Computed values

SrGaNO2 [P4/mmm]; AM05; formation energy from the elements: -1.19 eV/atom
NbReS2Se2 [P-6m2]; rev-vdW-DF2; formation energy from the elements: -0.70 eV/atom